Computed values

cuprite (copper(I) oxide), Hᵢ center, net spin 0 μB at charge +1 and 1 μB at charge 0, in a metastable form at charge +1 by DFT-r2SCAN → mass-weighted lattice relaxation ΔQ between the +1 and 0 charge states 1.41 amu^½ Å, maximum ionic displacement between the +1 and 0 charge states 0.05 angstrom
bixbyite In2O3 (Ia-3), Zn on In's site next to a vacancy of In, on the In site with 6 O neighbours at a mean 2.18 Å and the In site with 6 O neighbours at a mean 2.19 Å, net spin 3 μB at charge +1 and 2 μB at charge 0 by DFT-r2SCAN (remark: the same atoms are lower as another defect; the spin is unsure) → mass-weighted lattice relaxation ΔQ between the +1 and 0 charge states 1.97 amu^½ Å, maximum ionic displacement between the +1 and 0 charge states 0.36 angstrom
α-aluminum oxide (R3̄c), Ag_Al center, net spin 1 μB at charge -1 and 0 μB at charge -2 by DFT-r2SCAN → mass-weighted lattice relaxation ΔQ between the -1 and -2 charge states 3.77 amu^½ Å, maximum ionic displacement between the -1 and -2 charge states 0.33 angstrom
beta-silicon nitride, Tc_Si center, net spin 2 μB at charge -3 and 3 μB at charge -4, in a metastable form at charge -3 by DD-r2SCAN (remark: one charge is never the lowest (negative U); an unsure charge correction) → mass-weighted lattice relaxation ΔQ between the -3 and -4 charge states 4.76 amu^½ Å, maximum ionic displacement between the -3 and -4 charge states 0.78 angstrom